Calculations on Ca2Ni3PtSn4 (space group P-4m2) with r²SCAN yield an absorption of a small sphere in water (400 to 700 nm) of 27 μm²/μm³ and an absorption of a small sphere in water (700 to 1350 nm) of 5.7 μm²/μm³.

With r²SCAN, we obtain for MgAl4 (space group Immm) an absorption of a small sphere in water (400 to 700 nm) of 3.4 μm²/μm³ and an absorption of a small sphere in water (700 to 1350 nm) of 1.1 μm²/μm³.

Calculations on ZnSiAs2 (space group R3m) with r²SCAN yield an absorption of a small sphere in water (400 to 700 nm) of 4.5 μm²/μm³ and an absorption of a small sphere in water (700 to 1350 nm) of 2.7 μm²/μm³.

Calculations on La₃Cu₂Si₄ (space group C2/m) with r²SCAN yield an absorption of a small sphere in water (400 to 700 nm) of 15 μm²/μm³ and an absorption of a small sphere in water (700 to 1350 nm) of 5.7 μm²/μm³.

Calculations on TiVMo₂ (space group P4/mmm) with r²SCAN yield an absorption of a small sphere in water (400 to 700 nm) of 11 μm²/μm³ and an absorption of a small sphere in water (700 to 1350 nm) of 4.2 μm²/μm³.

Calculations on SrPt₆P₂ (space group Pa3̄) with r²SCAN yield an absorption of a small sphere in water (400 to 700 nm) of 16 μm²/μm³ and an absorption of a small sphere in water (700 to 1350 nm) of 4.9 μm²/μm³.

Calculations on Ag₃TeS (space group R3̄) with r²SCAN yield an absorption of a small sphere in water (400 to 700 nm) of 9.5 μm²/μm³ and an absorption of a small sphere in water (700 to 1350 nm) of 11 μm²/μm³.

With r²SCAN, we obtain for Y₃Cu₄Au₂ (space group C2/m) an absorption of a small sphere in water (400 to 700 nm) of 29 μm²/μm³ and an absorption of a small sphere in water (700 to 1350 nm) of 3.6 μm²/μm³.

With r²SCAN, we obtain for ScZr₂Ni₉ (space group P4/mmm) an absorption of a small sphere in water (400 to 700 nm) of 8.2 μm²/μm³ and an absorption of a small sphere in water (700 to 1350 nm) of 1.5 μm²/μm³.

Calculations on GaAlGe (space group F4̄3m) with r²SCAN yield an absorption of a small sphere in water (400 to 700 nm) of 6.2 μm²/μm³ and an absorption of a small sphere in water (700 to 1350 nm) of 1.1 μm²/μm³.

Calculations on BiIr₄S₈ (space group C2/m) with r²SCAN yield an absorption of a small sphere in water (400 to 700 nm) of 6.9 μm²/μm³ and an absorption of a small sphere in water (700 to 1350 nm) of 1.4 μm²/μm³.

With r²SCAN, we obtain for ZnAl₈ (space group I4/mmm) an absorption of a small sphere in water (400 to 700 nm) of 3.1 μm²/μm³ and an absorption of a small sphere in water (700 to 1350 nm) of 1.1 μm²/μm³.